Computed values

r2SCAN+rVV10 run on amorphous In50Ga45Zn5 oxide (remark: a learned potential made the glass) finished: density = 6.194 g/cm³, Young's modulus = 113 GPa, mean coordination of the cations = 5.15, mean bond length = 2.046 Å, formation energy = -1.88 eV/atom
r2SCAN+rVV10 run on amorphous (In2O3)0.396(SiO2)0.299(SnO2)0.209(Ga2O3)0.097 (remark: a learned potential made the glass) finished: density = 5.757 g/cm³, Young's modulus = 97.7 GPa, mean coordination of the cations = 5.18, mean bond length = 2.029 Å, formation energy = -2.05 eV/atom
r2SCAN+rVV10 run on amorphous (SnO2)0.429(In2O3)0.19(ZnO)0.286(WO3)0.095 (remark: a learned potential made the glass) finished: density = 6.642 g/cm³, Young's modulus = 105 GPa, mean coordination of the cations = 5.47, mean bond length = 2.068 Å, formation energy = -1.80 eV/atom
r2SCAN run on amorphous Fe57B20P13Co10 (remark: a learned potential made the glass) finished: density = 7.013 g/cm³, mean coordination = 11.6, mean bond length = 2.435 Å, formation energy = -0.0879 eV/atom